Computed values

SrBe2PAs (#107), (1 0 0)-oriented surface, 5.6 Å film
functional: HSE03
remark: doubtful: the gap is so narrow that the bands may be crossed or inverted
calculated smallest direct gap: 0.192 eV

HfTi2C2 (#166), (11-20)-oriented surface, 9.4 Å film
functional: SOGGA
calculated band gap: 0.00 eV

ZrMnPt2 (#123)
functional: r2SCAN
density of states within about 0.4 eV of the Fermi level: 0.537 states/eV per atom
spin polarisation near the Fermi level: -70.37 %
largest spin moment on one atom: 3.590 μB

CrV2WN4 (#187)
functional: LDA
density of states within about 0.4 eV of the Fermi level: 0.513 states/eV per atom

GeSi13 (#1), neutral Ge-on-Si antisite defect (Ge_Si) (site 4 of 7), 42-atom cell
functional: LDA
calculated widest gap near the Fermi level: 0.540 eV
calculated gap between filled and empty levels: 0.540 eV

Cs2PbCl2At2 (#139), (1 0 0)-oriented surface, 5.7 Å film
functional: HSEsol
calculated band gap: 3.66 eV

Mg2Y3Al (#164), Au at the Mg position (Au_Mg), 1 in 12
functional: r2SCAN
lattice constant a: 5.259 Å
lattice constant c: 6.450 Å
mean distance from the doped site to its 14 nearest neighbours: 3.426 Å
change in volume per atom: -0.998 %

Pb2SnBr6 (R-3m), neutral Sn vacancy, 36-atom cell
functional: HSE06
calculated widest gap near the Fermi level: 1.953 eV
calculated gap between filled and empty levels: 1.953 eV